DFT results

When Mg₂ZnHgSeTe₃ (No. 39) is calculated with mBJ, the orientationally averaged effective hole mass (harmonic average) is 0.379 m0.
When an isolated sheet of Sn₃Ge₅S₄Se₄ (No. 6) (2 layers) is calculated with r2SCAN+rVV10, the orientationally averaged effective hole mass (harmonic average) is 0.442 m0.
We ran PBEsol on B₃P₂Sb (No. 119) and found that its orientationally averaged effective hole mass (harmonic average) is 0.254 m0.
When Bi₄S₄BrCl₃ (No. 6) is calculated with PBE+D3(BJ), the orientationally averaged effective hole mass (harmonic average) is 0.735 m0 and the mixing energy relative to BiSBr and BiSCl in the Pnma structure is 1.632 meV/atom.
When In3AlP3Sb (Pmm2) is calculated with r²SCAN (remark: doubtful), the orientationally averaged effective hole mass (harmonic average) is 0.181 m0.
We ran LDA on ZrSeS₂ (No. 6) and found that its orientationally averaged effective hole mass (harmonic average) is 0.539 m0.
We ran PBE on ScTaO4 (C2/m) (remark: doubtful) and found that its orientationally averaged effective hole mass (harmonic average) is 7.362 m0.
We ran PBE+D3(BJ) on In₂AlGaO₆ (No. 6) (remark: doubtful) and found that its orientationally averaged effective hole mass (harmonic average) is 1.997 m0.
We ran PBE+D3(BJ) on an isolated sheet of ordered In₀.₅Ga₀.₅Se (No. 160) (2 layers) and found that its orientationally averaged effective hole mass (harmonic average) is 1.875 m0.
When BVS₄ (No. 82) is calculated with r²SCAN (remark: doubtful), the orientationally averaged effective hole mass (harmonic average) is 1.265 m0.
When Al3InO6 (Pc) is calculated with PBE (remark: doubtful), the orientationally averaged effective hole mass (harmonic average) is 2.540 m0.
We ran rev-vdW-DF2 on an isolated sheet of GeTiO₃ (No. 148) (2 layers) and found that its orientationally averaged effective hole mass (harmonic average) is 0.727 m0.